a-InGaZnO4 at a low density of 5.24 g/cm³, In atom (bonded to 6 O; 3.59 Å from the defect) at an O vacancy (charge 0; the missing O was bonded to 2 In and 1 Ga; nearest metals In at 1.7 Å, In at 1.8 Å, Ga at 2.2 Å, Ga at 2.9 Å and In at 3.4 Å) by DFT (r2SCAN) (remark: not checked against measurements; a learned potential made the glass; with the core hole its sign may differ) -> initial-state In 1s binding-energy shift (relative to its element's mean in the defect-free film) -0.10 eV, initial-state In 1s binding-energy shift (relative to the same atom without the defect) -0.14 eV
amorphous 3:1:2 indium-gallium-zinc oxide, In atom (with a share of the trapped electrons; neighbours O at 2.11, 2.17 and 2.30 Å; nearest metal In at 2.82 Å; 3.38 Å from the defect) at interstitial H (charge -1; as a hydroxyl; nearest metals Zn at 2.2 Å, In at 2.5 Å, In at 2.7 Å, Ga at 3.3 Å and Ga at 3.3 Å) by DFT (r2SCAN) (remark: not checked against measurements; a learned potential made the glass; the structure isn't a minimum in HSE06; it may ionize in a larger cell; metals trap two of the electrons, and in HSE06 such forms are almost never as stable as charge +1; includes a lasting rearrangement of the glass; without the cell's charged background, about 0.2 eV higher per unit of positive charge; with the core hole its sign may differ) -> initial-state In 1s binding-energy shift (relative to its element's mean in the defect-free film) 0.72 eV, initial-state In 1s binding-energy shift (relative to the same atom without the defect) 0.64 eV
amorphous indium-gallium oxide (3:1 In:Ga), In atom (bonded to 6 O; 3.60 Å from the defect) at interstitial H (charge +1; as a hydroxyl; nearest metals Ga at 2.5 Å, In at 2.7 Å, Ga at 2.9 Å, Ga at 3.2 Å and In at 3.2 Å) by DFT (r2SCAN) (remark: not checked against measurements; a learned potential made the glass; without the cell's charged background, about 0.2 eV higher per unit of positive charge; with the core hole its sign may differ) -> initial-state In 1s binding-energy shift (relative to its element's mean in the defect-free film) -0.13 eV, initial-state In 1s binding-energy shift (relative to the same atom without the defect) 0.12 eV
amorphous 2:1:1 indium-gallium-zinc oxide, In atom (with a share of the trapped electrons; neighbours O at 2.12, 2.25, 2.26 and 2.30 Å; nearest metal Zn at 2.90 Å; 2.6 Å from the defect) at interstitial H (charge -1; as a hydroxyl; nearest metals In at 2.6 Å, Zn at 2.6 Å, In at 2.6 Å, In at 2.6 Å and Zn at 2.7 Å) by DFT (r2SCAN) (remark: not checked against measurements; a learned potential made the glass; it may ionize in a larger cell; metals trap two of the electrons, and in HSE06 such forms are almost never as stable as charge +1; without the cell's charged background, about 0.2 eV higher per unit of positive charge; with the core hole its sign may differ) -> initial-state In 1s binding-energy shift (relative to its element's mean in the defect-free film) 0.27 eV, initial-state In 1s binding-energy shift (relative to the same atom without the defect) -0.01 eV